{"formula": "HBr2", "sg": "P-1", "case": "species: HBr, start: crystal", "xc": "r²SCAN+rVV10", "HBr release energy [eV per molecule]": 0.30, "mass of HBr liberated in step 1 per unit mass of starting material [%]": 50.3}